Simulation summary

Calculations on SiCH3 adsorbed on the O-precovered (14.5 nm⁻²), Si-terminated (112) surface of tetragonal MoSi2 (slab area 1.24 × 10⁻¹⁴ cm² per cell) with rev-vdW-DF2 (remark: the surface itself rearranges; the layer rearranges into a higher form than its reference, and a lower one may exist; the layer has a lower arrangement that the search missed; may include a further rebuilding of the surface) yield a shortest bond from adsorbate Si to surface Si of 2.38 Å, a smallest bond length between Si of the adsorbate and Mo of the surface of 2.63 Å, a longest carbon-hydrogen bond length in the adsorbate of 1.10 Å and a C–Si bond distance in the adsorbate of 1.92 Å.